Computed values

VTi2Si2C5 in P3m1 (+1.5% biaxial strain in the (11-20) plane) was studied in DFT (PBEsol), where its magnetic moment equals 0.04 μB per atom.
Y₂FeC₂ in C2/m, No. 12 (↑↓↑↓ spin stacking of (100) planes) was studied in TM, where its magnetic moment equals 0.00 μB per atom.
Within HSE06+D3(BJ), C₂₆H₁₂Br₄FeO₂S₁₂ in C2/c, No. 15 ((001) biaxial strain, ε_∥ = +2%, ε_⊥ = 0) is found to have a magnetic moment of 0.07 μB per atom.
Within r2SCAN meta-GGA, Nd₃GeN in Pm-3m, No. 221 is found to have a magnetic moment of 2.15 μB per atom.
Co₆BSn₂ in P-62m, No. 189 (keeping the Co₆BGe₂ lattice) was studied in DFT (PBEsol), where its magnetic moment equals 0.45 μB per atom.
Within HSE06 hybrid DFT, BaVO₂H in P4/mmm, No. 123 (keeping the SrVO₂H lattice) is found to have a magnetic moment of 0.00 μB per atom.
Within DFT (PBEsol), CrRuGa in P3m1, No. 156 (remark: doubtful) is found to have a magnetic moment of 0.21 μB per atom.
Within vdW-DF-cx, ScMnGe in Pnma, No. 62 is found to have a magnetic moment of 0.00 μB per atom.
Fe3Ni5 in P4/mmm was studied in MS2, where its magnetic moment equals 1.45 μB per atom.
CaCoS₂O₈ in C2/m, No. 12 was studied in DFT (PBEsol), where its magnetic moment equals 0.25 μB per atom.
Within BEEF-vdW, MnFeIr₂Co₂In₂ in P-4m2, No. 115 is found to have a magnetic moment of 1.17 μB per atom.
IrMn in P4/mmm (+2.4% shear strain between [110] and [001]) was studied in DFT (PBEsol), where its magnetic moment equals 0.00 μB per atom.